First-principles data

Calculations on IrOs₆Re (Pmm2, #25) with DFT (r2SCAN) yield an enthalpy of formation of -0.1 eV per atom.
Calculations on VAgRb₂Se₄ (P4₂/nnm, #134) with r2SCAN+rVV10 yield a total magnetic moment per atom of 0.0 μB per atom.
With DFT (r2SCAN), we obtain for Ir₈V₂Nb₃Ta₃Ge₈ (Pm, #6) a crystal density of 13.67 g/cm³, a ΔE vs. competing phases of 161 meV/atom, an atomization energy per atom of 6.37 eV per atom and a Fermi-level density of states of 0.21 per eV per atom.
Calculations on BeCu₂Ge₂Si₃As₈ (P4̄, #81) with hybrid DFT (HSE06) yield a mean atomic volume of 21 Å³/atom.
Calculations on Mg3V2O7(OH)2 (P-3m1) with r2SCAN+U yield a crystal density of 2.46 g/cm³.
With hybrid DFT (HSE06), we obtain for IrGeP (Pmn2₁, #31) (temperature: 300) a BTE-predicted c-direction phonon thermal conductivity κph at room temperature in HSE06 of 36.57 W/(m·K).
With DFT (PBEsol), we obtain for MgCu2Si2 (I4/mmm) a total magnetic moment per atom of 0.0 μB per atom.
Calculations on Hf₂GaSbO₈ (Immm, #71) with DFT (r2SCAN) yield a clamped-ion permittivity ε∞ computed with the r2SCAN functional of 4.19.
With DFT (r2SCAN), we obtain for Pb₃TlCa₄ (P4/mmm, #123) an enthalpy of formation of -0.6 eV per atom.
Calculations on SnIn₂Se₄ (0001) (P3̄m1, #164) with DFT (r2SCAN) yield a surface energy σ of 0.0 J/m^2.
With Boltzmann equation in PET-MAD, on a structure that the potential relaxed and DFT didn't, we obtain for Re₄TlRb₂CsSe₁₀ (R3, #146) (temperature: 300) a ratio of coherences' conductivity κC to total lattice thermal conductivity at room temperature (Boltzmann equation, machine-learned force field) of 67.00 %, a 4ph share of the total scattering rate of heat-carrying phonons at room temperature (phonon BTE with an ML potential) of 11.0 %, a phonon MFP at 50% of cumulative κL at room temperature from the Boltzmann transport equation with an MLIP of 13.7 nm, an a-axis lattice thermal conductivity at room temperature (BTE, machine-learned potential) of 0.20 W/(m·K), a κph,b (300 K, MLIP + BTE) of 0.20 W/(m·K) and a lattice thermal conductivity along [001] at room temperature obtained by solving the BTE with MLIP force constants of 0.20 W/(m·K).
Calculations on HgBaGeTe₄ (110) (Ama2, #40) with DFT (r2SCAN) yield a surface energy σ of 0.2 J/m^2.
With Boltzmann equation in the hybrid HSE06, we obtain for InGa3As4 (P-43m) (temperature: 300) an average lattice thermal conductivity at room temperature (HSE06) of 25.3 W/(m·K), a smallest eigenvalue of κ_lat (HSE06, phonon BTE, T = 300 K) of 25.30 W/(m·K), a max-to-min anisotropy ratio of the phonon thermal conductivity at room temperature from HSE06 BTE calculations of 1.00, a HSE06-BTE average phonon linewidth normalized by frequency at room temperature of 0.62 % and a κC/(κP + κC) at room temperature (phonon BTE, HSE06) of 0.65 %.
With r2SCAN+rVV10, we obtain for the (110) surface of Te3Se (C2/m) a work function Φ of 4.9 eV.
With DFT (PBEsol), we obtain for Hf4Ta5C6 (Cm) an enthalpy of formation of -0.8 eV per atom.
With DFT (r2SCAN), we obtain for SnGe₂N₂ (Cmc2₁, #36) a mean atomic volume of 18 Å³/atom.
Calculations on Be₂Ni₂Si (P3m1, #156) with phonons alone in r2SCAN, at 300 K yield an electron λ_mfp (300 K, r2SCAN) of 9.5 nm.
With r2SCAN+rVV10, we obtain for BiAgPdMgNaSb (R3m, #160) a total magnetic moment per atom of 0.0 μB per atom.
Calculations on CuB3SeS3 (C2/m) with hybrid DFT (HSE06) yield a calculated Eg^dir of 2.35 eV.
Calculations on KCOF₃ (P3̄m1, #164) with r2SCAN+rVV10 yield a mean atomic volume of 16 Å³/atom.
With G0W0@r2SCAN, we obtain for Au₂Ta (P6/mmm, #191) a τe at 2 eV (G₀W₀) of 5.2 fs, a mean free path for inelastic scattering of 2 eV electrons at the G0W0 level of 2.8 nm, a mean free path for inelastic scattering of 5 eV electrons at the G0W0 level of 1.3 nm, an inelastic lifetime τ of 2 eV holes in the G0W0 approximation of 8.3 fs and a G0W0 hole inelastic mean free path at 2 eV of 5.7 nm.
Calculations on La₆O₁₀ (P3̄1m, #162) with DFT (r2SCAN) (remark: without LO-TO splitting) yield an ω_max(Γ) of 981 cm⁻¹.
With DFT (r2SCAN), we obtain for Hf5Si3 (I4/mcm) an enthalpy of formation of -0.7 eV per atom. Measurements on Hf5Si3 (P63/mcm) find a formation enthalpy of -133.5 kcal/mol (298 K).
Calculations on Hf₆MgN₈ (Fm3̄m, #225) with r2SCAN, from the optical spectrum yield a ħω_p (Drude) of 5.34 eV.
Calculations on AlPtGe (F4̄3m, #216) with DFT (PBEsol) yield a bulk modulus of 140 GPa.
Calculations on Be₃Ni (P2₁/m, #11) with DFT (r2SCAN) yield a mean atomic volume of 8 Å³/atom.
With DFT (r2SCAN), we obtain for Ti₈C₅ (R3̄m, #166) a bulk modulus of 180 GPa.
With DFT (r2SCAN), we obtain for Cd₂AsI (I4̄2d, #122) a ΔE vs. competing phases of 0 meV/atom.
Calculations on Mn₂₀TiSi₇ (R3̄, #148) with DFT (r2SCAN) yield a largest atom-resolved magnetic moment of 3.09 μ_B, a magnetic polarization J of 0.15 T and an absolute DOS spin polarization at EF of 100 %.
With DFT (r2SCAN), we obtain for ZnHg₁₁S₁₂ (P1, #1) a mean atomic volume of 25 Å³/atom.
With r2SCAN+rVV10, we obtain for Nd2BiO2 (I4/mmm) (remark: 4f moments left out) a total magnetic moment per atom of 0.0 μB per atom.
With Boltzmann equation in PET-OMat, on a structure that the potential relaxed and DFT didn't, we obtain for Ni₈Bi₈O₂₃ (Pmn2₁, #31) (temperature: 300) a ratio of coherences' conductivity κC to total lattice thermal conductivity at room temperature (Boltzmann equation, machine-learned force field) of 15.31 %, a 4ph share of the total scattering rate of heat-carrying phonons at room temperature (phonon BTE with an ML potential) of 3.4 %, a phonon MFP at 50% of cumulative κL at room temperature from the Boltzmann transport equation with an MLIP of 53.6 nm, an a-axis lattice thermal conductivity at room temperature (BTE, machine-learned potential) of 2.83 W/(m·K), a κph,b (300 K, MLIP + BTE) of 2.43 W/(m·K) and a lattice thermal conductivity along [001] at room temperature obtained by solving the BTE with MLIP force constants of 2.13 W/(m·K).